Simulation summary

amorphous indium gallium zinc oxide with an atomic ratio of In:Ga:Zn = 3:2:1, In atom (bonded to 6 O at 2.12 to 2.30 Å), defect-free, melt-quenched sample 7 / DFT-r2SCAN (remark: such values missed their lab check, which had only other elements; a learned potential made the glass) / ¹¹⁵In quadrupole coupling C_Q (eQV_zz/h): 169 MHz / quadrupolar asymmetry: 0.37
indium gallium oxide (amorphous, 2 In per 1 Ga), In atom (bonded to 5 O; to 6 O without the defect; 2.34 Å from the defect) at an O vacancy (charge +2; the missing O was bonded to 3 In; nearest metals In at 2.2 Å, In at 2.3 Å, In at 2.5 Å, In at 3.4 Å and In at 3.4 Å) / DFT-r2SCAN (remark: such values missed their lab check, which had only other elements; a learned potential made the glass) / ¹¹⁵In quadrupole coupling C_Q (eQV_zz/h): 79 MHz / quadrupolar asymmetry: 0.64
indium zinc oxide (amorphous, 5 In per 1 Zn), In atom (bonded to 5 O and 1 H; to 6 O without the defect; 2.27 Å from the defect) at interstitial H (charge -1; as H on metal; nearest metals In at 1.8 Å, In at 2.3 Å, In at 2.4 Å, In at 3.6 Å and In at 3.7 Å) / HSE06 on r2SCAN geometries (remark: such values missed their lab check, which had only other elements; a learned potential made the glass; usually not the lowest form at this charge; includes a lasting rearrangement of the glass; the sign means little, as η is near 1) / ¹¹⁵In quadrupole coupling C_Q (eQV_zz/h): 162 MHz
indium zinc oxide (amorphous, 2 In per 1 Zn), In atom (bonded to 5 O; 2.64 Å from the defect) at interstitial H (charge +1; as a hydroxyl; nearest metals In at 2.6 Å, In at 2.6 Å, In at 2.7 Å, Zn at 2.8 Å and Zn at 2.9 Å) / HSE06 on r2SCAN geometries (remark: such values missed their lab check, which had only other elements; a learned potential made the glass) / ¹¹⁵In quadrupole coupling C_Q (eQV_zz/h): -358 MHz
amorphous In-Ga-Zn oxide (In:Ga:Zn = 1:4:1), In atom (bonded to 5 O; 3.35 Å from the defect) at an O vacancy (charge 0; the missing O was bonded to 2 Ga and 1 Zn; nearest metals Ga at 1.6 Å, Zn at 1.7 Å, Ga at 2.2 Å, Ga at 2.6 Å and In at 3.3 Å) / DFT-r2SCAN (remark: such values missed their lab check, which had only other elements; a learned potential made the glass; the sign means little, as η is near 1) / ¹¹⁵In quadrupole coupling C_Q (eQV_zz/h): 178 MHz / quadrupolar asymmetry: 0.93
amorphous indium gallium zinc oxide with an atomic ratio of In:Ga:Zn = 10:1:1, In atom (with a share of the trapped electrons; neighbours O at 2.12, 2.12, 2.23 and 2.23 Å; nearest metal In at 2.88 Å; 3.61 Å from the defect) at an O vacancy (charge 0; the missing O was bonded to 3 In; nearest metals In at 2.1 Å, In at 2.2 Å, In at 2.8 Å, In at 3.6 Å and In at 3.6 Å) / DFT-r2SCAN (remark: such values missed their lab check, which had only other elements; a learned potential made the glass; it may ionize in a larger cell; includes a lasting rearrangement of the glass) / ¹¹⁵In quadrupole coupling C_Q (eQV_zz/h): 238 MHz / quadrupolar asymmetry: 0.53
non-crystalline In2O3, In atom (bonded to 5 O; 3.99 Å from the defect) at an O vacancy with one H 3.3 Å away (charge -1; as H on metal; the missing O was bonded to 3 In; the metals nearest to the vacant site are In at 1.4 Å, In at 1.9 Å, In at 2.3 Å, In at 3.1 Å and In at 3.8 Å) / HSE06 on r2SCAN geometries (remark: such values missed their lab check, which had only other elements; a learned potential made the glass; metals trap two of the electrons, and in HSE06 such forms are almost never as stable as charge +1) / ¹¹⁵In quadrupole coupling C_Q (eQV_zz/h): 333 MHz
amorphous In-Ga-Zn oxide (In:Ga:Zn = 3:1:2), In atom (with a share of the trapped electrons; neighbours O at 2.23, 2.34, 2.36 and 2.60 Å; nearest metal In at 3.09 Å; 1.5 Å from the defect) at an O vacancy with one H 4.4 Å away (charge -1; as H on metal; the missing O was bonded to 3 In; the metals nearest to the vacant site are In at 1.5 Å, In at 2.2 Å, Ga at 2.5 Å, In at 2.7 Å and In at 3.5 Å) / HSE06 on r2SCAN geometries (remark: such values missed their lab check, which had only other elements; a learned potential made the glass; it may ionize in a larger cell; metals trap two of the electrons, and in HSE06 such forms are almost never as stable as charge +1; includes a lasting rearrangement of the glass) / ¹¹⁵In quadrupole coupling C_Q (eQV_zz/h): -313 MHz / quadrupolar asymmetry: 0.59